Simulation summary

Formula  Symmetry  System  Theory  Remark  Result
monoclinic hafnium oxide  P2₁/c  defect pair of a Si-for-Hf substitution and a Mg-for-Hf substitution, spin-1/2 center with charge -1 and roughly C1 symmetry  hybrid DFT (HSE06)  this charge is never the stable one  net spin on all the Hf atoms -0.02 electrons; net spin on all the Mg atoms 0.00 electrons; net spin on all the O atoms 1.02 electrons; net spin on all the Si atoms 0.00 electrons
HfZrO4  Pc  La on Hf's site next to Y on Hf's site, polar orthorhombic phase, Hf and Zr in alternate (001) planes, charge -1, spin 1/2, about C1 symmetry  PBEsol on HSE06 geometries  this charge is never the stable one  net spin on all the Hf atoms 0.00 electrons; net spin on all the La atoms 0.04 electrons; net spin on all the O atoms 0.97 electrons; net spin on all the Y atoms 0.00 electrons; net spin on all the Zr atoms 0.00 electrons